Simulation summary

According to vdW-DF-cx, Be2SeTe [I-42d] (+2.25% biaxial strain in the (100) plane) has a theoretical bandgap energy of 1.98 eV.

According to GGA-PBEsol, the Mn-Fe-Ag-Al compound Mn3FeAg2Al6 [I4mm] has a ΔE_f of -0.21 eV/atom.

According to GGA-PBEsol, the Ni-Cu compound Ni7Cu [Fm-3m] (on the lattice of Ni7Ag) has a lowest zone-centre optic mode frequency (negative when imaginary) of 129.1 1/cm.

At the GGA-PBEsol level, Sn2CdS2Se [P3m1] shows an average volume per atom of 23.3 Å³ per atom.